First-principles data

* outward diffusion of C at the W(100) surface, 1.2 C atoms/nm², from its most stable site up to 2.15 Å deep to that on the surface: r²SCAN+rVV10 + harmonic transition-state theory on rescaled rev-vdW-DF2 geometries and vibrations (remark: the same calculation in rev-vdW-DF2 missed its lab check) log10 of the rate constant in s⁻¹ (200 °C) 5.7, log10 of the rate constant in s⁻¹ (300 °C) 7.0, log10 of the rate constant in s⁻¹ (400 °C) 8.0
* diamond cubic Si in Fd-3m, Sb on Si's site next to Se on Si's site, in its lowest form at each charge: DD-r²SCAN relaxation volume (charge 0) 15.2 Å³, slope of the formation energy with tensile biaxial strain in the (001) plane (charge 0) -119 meV/%, slope of the formation energy with tensile strain under uniaxial stress along [110] (charge 0, minimum over orientations) -84 meV/%, slope of the formation energy with tensile strain under uniaxial stress along [110] (charge 0, maximum over orientations) -28 meV/%
* the aqueous cleavage of the Sn-O bond of Sn(OH)3-OGa(OH)2(H2O) (a cluster model of an oxide of In, Ga, Zn or Sn, such as IGZO or ITO) by water, 3 further explicit waters, in pure water, hydrolysis: r²SCAN-D4/SMD//B3LYP-D4 (remark: this method missed its lab check; includes the metal's uptake of water; the metal may hold too few waters; forms with a further bridge, which can be much lower, were left out) Gibbs energy of the reactant complex relative to the separated reactants (25 °C) -84.4 kJ/mol, Gibbs energy of the product complex relative to the separated reactants (25 °C) -68.8 kJ/mol
* silicon vacancy (V_Si) in the vicinity of the Si(001)-Si2N2O interface, 0.9 Å into the Si from interface 1, at a site bonded to 2 N + 2 Si: HSE06 (remark: one site in one model; its rebonding leaves an atom further out short of a bond) net spin moment (charge state -2) 0.00 μB, shortest distance across the vacancy, N-Si (charge state -2) 1.78 Å
* gaseous CoCp(NH3), name: ammine(cyclopentadienyl)cobalt: binary-encounter-Bethe (BEB) theory on Hartree-Fock orbitals with an ωB97M-V threshold (remark: not checked against measurements) total electron-impact ionization cross section at 8 eV 0.477 Å², total electron-impact ionization cross section at 10 eV 1.46 Å², total electron-impact ionization cross section at 12 eV 2.41 Å²
* the gas-phase ligand exchange SiH2I2 + SnCl4 → SiHClI2 + SnHCl3: ωB97X-D3(BJ) reaction entropy at 298 K and 1 bar 16.6 J/(mol K), zero-point contribution to the reaction enthalpy -1.6 kJ/mol
* amorphous In-Ga oxide (In:Ga = 2:1), O atom (bonded to 2 In and 1 Ga; 2.84 Å from the defect) at interstitial H (charge +1; as a hydroxyl; nearest metals In at 2.3 Å, Ga at 2.4 Å, Ga at 2.7 Å, In at 3.0 Å and In at 3.2 Å): r²SCAN (remark: such values missed their lab check; a learned potential made the glass) quadrupole coupling C_Q of ¹⁷O 5.69 MHz, field-gradient asymmetry η 0.70
* adsorbed atomic O layer on the Ru(10-10) face, 4.3 O atoms/nm²: RPBE on rescaled rev-vdW-DF2 geometries (remark: the same calculation in rev-vdW-DF2 missed its lab check on pure metals) mean adsorption energy per O atom (O taken from gaseous H2O minus H2, negative if exothermic) -0.04 eV
* cubic diamond (carbon), substitutional Li impurity, charge +1, spin 1, about C3v symmetry, nucleus: C with 3 C at 1.47 to 1.52 Å and 1 Li at 1.73 Å, with the most spin, mean of 3 alike: PBEsol on HSE06 geometries (remark: may be spin-contaminated) isotropic ¹³C hyperfine coupling a 23.2 MHz, axial ¹³C hyperfine coupling b (A∥ = a + 2b) 23.1 MHz, net spin on the atom (in its Voronoi cell) 0.371 electrons
* GaF3(01-12) with one added GaF3 unit, reaction GaI* + F* + SiI4(g) → GaI2* + SiFI3(g) at the added Ga atom (originally bonded to 6 F), 2.01 nm² cell: HSE06-D3(BJ)//r²SCAN+rVV10 (remark: not checked against measurements) reaction energy of the ligand's uptake -0.95 eV
* polar orthorhombic (Pca21) Hf0.25Zr0.75O2 with Sr on 3.12% of the cation sites and compensating vacancies on 1.56% of the O sites, stress-free, one quasi-random Zr24Hf7SrO63 cell, uniform polarization reversal with the polar and spacer layers swapping roles: r²SCAN+rVV10 (remark: this method missed its lab check; real films switch at far lower fields) intrinsic coercive field from the path's steepest slope (forward) 10.2 MV/cm, intrinsic coercive field from the path's steepest slope (backward) 9.0 MV/cm
* rhodium interstitial in amorphous ZrO2, charge 0, mean over cells' lowest sites: HSE06 on r²SCAN geometries (remark: not checked against measurements; a learned potential made the glass) solution energy (against a free Rh atom) -2.37 eV